First-principles data

## Na2PdH4 (I4/mmm)
RPBE results
volume: 14 Å³/atom

## triclinic Ga2TeS2 (No. 1)
PBE results
volume: 27 Å³/atom

## SiGe3 (R3m)
PET-MAD-S 1.6 (machine-learned potential) results
volume: 22 Å³/atom

## rhombohedral ordered Hg0.2Zn0.8Se0.4S0.2Te0.4 (No. 160)
PBEsol results
remark: doubtful: the k-mesh, or the interpolation on it, may be too coarse
volume: 25 Å³/atom